At the DFT-PBEsol level, TaWC₂ (P-6m2) shows an atomic volume of 12.4 Å3/atom.

At the DFT-PBEsol level, CsTlTiH6 (P3m1) shows a calculated Eg^dir of 1.602 eV.

According to DFT-PBEsol, HfWTi₂O₈ (C222) (+3% (001) biaxial strain, out-of-plane dimension fixed) has a magnetic moment of 0.14 Bohr magnetons per atom.

According to DFT-PBE, Gd2Co7-type La₂Ni₇ has a calculated energy band gap of 0.00 eV.

At the DFT-PBEsol level, In2PAs (P-4m2) (+0.75% biaxial strain in the (001) plane) shows a cell parameter a of 4.255 angstrom, a cell length c of 5.919 angstrom, a ρ_calc of 5.199 g/cm3, an avg. NN distance rNN of 2.578 angstrom, a d_min(P–first shell) of 2.564 angstrom and a longest P–neighbour distance in the first coordination sphere of 2.564 angstrom.

At the DFT-PBEsol level, monoclinic ZrO2 (P21/c) (-1.5% biaxial strain in the (001) plane) shows an E_strain of 6.696 meV per atom and a mean in-plane normal stress in the tension-positive convention of -6.080 GPa.

At the DFT-PBE level, GaAl₃O₆ (R3) (-2% uniaxial deformation along [0001]) shows an atomic volume of 9.0 Å3/atom.

At the DFT-r2SCAN level, Pt₃Ge (Pm-3m) (lattice parameters set to Pt₃Sn values) shows a single-crystal elastic constant C44 of 34.07 GPa, a Poisson's ratio (Hill) of 0.399, a polycrystalline longitudinal sound velocity of 3.453 km s⁻¹, a polycrystalline transverse sound velocity of 1.417 km s⁻¹ and a Debye temperature from elastic constants of 188.2 K.

At the PBE+D3(BJ) level, WMoS3Se (P3m1) (-2% biaxial strain in the (0001) plane) shows a cell parameter a of 3.116 angstrom, a cell length c of 24.71 angstrom, a ρ_calc of 7.273 g/cm3, an avg. NN distance rNN of 2.423 angstrom, a d_min(W–first shell) of 2.400 angstrom and a longest W–neighbour distance in the first coordination sphere of 2.401 angstrom.

According to MACE-MPA-0 (machine-learned potential), BaPbSn₂O₆ (I-42m) has a heat of formation of -1.94 eV/atom.

According to PET-OMAD-S (machine-learned potential), In₂AlSb₃ (P3m1) has a bulk modulus K of 46 GPa.

According to DFT-PBEsol, Sc2BN3 (P-3m1) has a heat of formation of -0.94 eV/atom.

According to DFT (LDA), MgZnSn₄O₁₀ (Amm2) (biaxial ε∥ = -2%, (001) plane) has a calculated energy band gap of 1.44 eV.

According to HSE06@PBE, GeSiO₄ (P6₃) has a calculated energy band gap of 6.12 eV.

According to DFT-HSE06, GaAl₂NAs₂ (P3m1) has a calculated energy band gap of 0.00 eV.

According to DFT-PBEsol, ScYAl₂O₆ (I-42m) has a hole effective mass mh* harmonically averaged over directions of 1.059 m_e.